Task: estimate the DFT (r2SCAN) result for MgCd3Te4 [P-43m].
Answer: r2SCAN electronic dielectric constant 6.69

Q: What does DFT (PBEsol) give for Zr4C3N [R-3m]?
A: The compression modulus is 243 GPa.

Q: What does DFT (r2SCAN) give for AuHf4C2N [R-3m]?
A: The density is 13.87 g/cm3, the formation energy with respect to competing phases is 37 meV atom⁻¹, the cohesive energy of the solid is 7.29 eV atom⁻¹ and the DOS at E_F is 0.38 per eV per atom.

Task: estimate the DFT (r2SCAN) result for Al3Co2Fe3 [R3m].
Answer: volume 11.5 Å³/atom

Q: What does DFT (r2SCAN) give for Sc3GeN [P4/mbm]?
A: The compression modulus is 121 GPa.

Task: estimate the DFT (r2SCAN) result for Bi2Au [C2/c].
Answer: compression modulus 46 GPa

Task: estimate the DFT (r2SCAN) result for Ni7Ta2 [C2/m].
Answer: density 12.08 g/cm3, formation energy with respect to competing phases 17 meV atom⁻¹, cohesive energy of the solid 5.67 eV atom⁻¹ and DOS at E_F 0.61 per eV per atom

Q: What does r2SCAN+rVV10 give for defect chalcopyrite Al2HgSe4 [I-4]?
A: The shear modulus μ is 22 GPa and the modulus of elasticity in tension is 55 GPa.

Q: What does DFT (r2SCAN) give for Ba2CdB2O6 [C2/m]?
A: The density is 5.58 g/cm3, the formation energy with respect to competing phases is -28 meV atom⁻¹ and the cohesive energy of the solid is 5.84 eV atom⁻¹.

Q: What does DFT (r2SCAN) give for a dilute As dopant in NbB3 [C2/c]?
A: The enthalpy of solution of As substituting for Nb is 3.46 eV, the enthalpy of solution of As substituting for Nb at the solubility limit is 4.93 eV and the volume change per As atom substituting for Nb is 3.5 Å³.

Q: What does r2SCAN+rVV10 give for GaZnPS [R3m]?
A: The volume is 19.8 Å³/atom.

Task: estimate the r2SCAN+rVV10 result for Zn2MgAs2 [P-3m1].
Answer: CB to CB+1 separation ΔE at the CBM k-point 1.44 eV, minimum splitting between the top two valence bands near the VBM 0.00 eV, minimum eigenvalue of the hole effective-mass tensor 0.66 m₀, effective hole mass m_h* along the direction of largest mass 1.10 m₀, absolute VBM offset between spin channels 0.00 eV and vertical energy spacing from the valence band edge to the next band below 0.00 eV

Task: estimate the DFT (r2SCAN) result for a (11-24)-oriented AuSrP surface [P6_3/mmc].
Answer: specific surface energy 0.74 J/m²

Task: estimate the r2SCAN+rVV10 result for Bi2O2(SO4) [C2/c].
Answer: compression modulus 110 GPa

Q: What does r2SCAN+rVV10 give for Lu4SiS3 [I4/mmm]?
A: The shear modulus μ is 68 GPa and the modulus of elasticity in tension is 165 GPa.

Task: estimate the DFT (r2SCAN) result for CdIr2Sm2 [Immm].
Answer: heat of formation -0.72 eV atom⁻¹